Simulation summary

GaN/Al₀.₆₂₅In₀.₃₇₅N heterostructure (substrate: ZnO(0001)) by HSE06 + spin-orbit coupling (remark: the electron barrier from the first layer into the second missed its lab check) → conduction band offset E_c(Al0.625In0.375N) − E_c(GaN) -0.333 eV
GaSb₀.₄₃₇₅P₀.₅₆₂₅/Ge heterostructure (substrate: Ge(110)) by HSE06 + spin-orbit coupling (remark: this method failed a lab check: barrier for electrons) → conduction band offset E_c(Ge) − E_c(GaSb0.4375P0.5625) -0.286 eV
Ga₀.₃₁₂₅Al₀.₆₈₇₅As/In₀.₃₁₂₅Al₀.₄₃₇₅Ga₀.₂₅As₀.₃₁₂₅P₀.₆₈₇₅ heterostructure (substrate: GaAs(001)) by HSE06 + spin-orbit coupling → conduction band offset E_c(In0.3125Al0.4375Ga0.25As0.3125P0.6875) − E_c(Ga0.3125Al0.6875As) -0.019 eV
GaSb/InSb0.6875P0.3125 heterostructure (substrate: InSb0.6875P0.3125(001)) by HSE06 + spin-orbit coupling → conduction band offset E_c(InSb0.6875P0.3125) − E_c(GaSb) -0.124 eV, calculated E_g(InSb0.6875P0.3125) 0.218 eV
GaAs/Al₀.₅₆₂₅In₀.₄₃₇₅P heterostructure (substrate: GaAs(001)) by HSE06 + spin-orbit coupling → conduction band offset E_c(Al0.5625In0.4375P) − E_c(GaAs) 0.150 eV
Al₀.₅₆₂₅In₀.₄₃₇₅P/Ge heterostructure (substrate: GaAs(110)) by HSE06 + spin-orbit coupling (remark: this method failed a lab check: barrier for electrons) → conduction band offset E_c(Ge) − E_c(Al0.5625In0.4375P) -0.166 eV
Al0.6875In0.3125N/GaN heterostructure (substrate: Al0.6875In0.3125N(101̄0)) by HSE06 + spin-orbit coupling (remark: the electron barrier from the first layer into the second missed its lab check) → conduction band offset E_c(GaN) − E_c(Al0.6875In0.3125N) 0.136 eV